Simulation summary

According to r2SCAN+D3(BJ)-ATM, a neutral Ca vacancy (site 2 of 2) in BaCa3Se4 (P4/mmm) (32-atom cell) (remark: doubtful: the moment doesn't fit the electron count, so bands are partly filled on this k-mesh) has a M<sub>tot</sub> per cell of 1.482 Bohr magnetons and a largest single-site spin moment (m<sub>max</sub>) of 0.270 Bohr magnetons.
According to DFT-PBEsol, Zr4NiGe (I422) (remark: without LO-TO splitting) has a highest optical phonon frequency at Γ of 255 cm^-1.
At the DFT-HSE06 level, Cu<sub>2</sub>BeI<sub>4</sub> (I-42m) shows a mean atomic volume of 30.5 Å3/atom.
According to SOGGA, a (001)-oriented surface of RhMg<sub>2</sub>Sr (Cmcm) (12.0-Å-thick slab) has a surface energy of 0.87 J/m^2.
According to HSE12, a (11-20)-oriented surface of GaMg (P-6m2) (4.7-Å-thick slab) (remark: doubtful) has a WF of 3.98 eV.
At the r2SCAN+D3(BJ)-ATM level, the (100) surface of Sr2TaO4 (I4/mmm) (6.0 Å film) shows a calculated VBM–CBM gap of 0.00 eV.
At the DFT-HSE06 level, SrSb<sub>2</sub> (P2<sub>1</sub>/m) (remark: doubtful: it includes the strain energy of another functional's geometry) shows a formation energy per atom of -0.74 eV atom⁻¹.
According to DFT-HSE06, AlRuCa<sub>2</sub>O<sub>6</sub> (Fm-3m) (remark: not the ground state) has an isotropic shear modulus μ (Hill approximation) of 111.7 GPa, a modulus of elasticity (Hill average) of 281.2 GPa, a C<sub>11</sub> of 344.7 GPa, a C<sub>12</sub> of 119.9 GPa, a C<sub>44</sub> of 111.2 GPa and a largest single-site spin moment (m<sub>max</sub>) of 1.779 Bohr magnetons.
According to DFT-r2SCAN, a (10-10)-oriented surface of InCo (P6/mmm) (10.4-Å-thick slab) has a magnetization M of 0.82 μ_B/atom.
According to TPSS, InCs<sub>2</sub>Br<sub>3</sub>Cl<sub>2</sub> (Cm) (remark: doubtful: it includes the strain energy of another functional's geometry) has a formation energy per atom of -1.54 eV atom⁻¹.
At the PET-OMat-S (machine-learned potential) level, Cs substituting for Rb in RbGaPH (P3m1) (1 in 9) shows a substitutional energy of 0.10 eV.
According to DFT-PBEsol, Ga<sub>2</sub>ZnPo<sub>3</sub>Te (Cm) has a mean atomic volume of 31.6 Å3/atom.
According to DFT-r2SCAN, a (001)-oriented surface of B20 nickel monosilicide (P2<sub>1</sub>3) (4.5-Å-thick slab) has a WF of 4.80 eV. When NiSi (Pnma) is measured, the work function is 4.84 eV (approximate value).
According to r2SCAN+rVV10, a (001)-oriented surface of Ni<sub>4</sub>MgAs<sub>2</sub> (P4<sub>2</sub>/mnm) (5.5-Å-thick slab) has a mean density of states in a window of roughly ±0.2 eV centred on E<sub>F</sub> of 0.825 states/eV per atom.
According to mBEEF, the (0001) surface of Mg3Zr4 (P63/m) (9.9 Å film) has a calculated VBM–CBM gap of 0.00 eV.
At the DFT-PBEsol level, a (001)-oriented surface of Sn<sub>6</sub>Rh<sub>4</sub>Ba (I-42m) (4.8-Å-thick slab) shows a WF of 4.55 eV.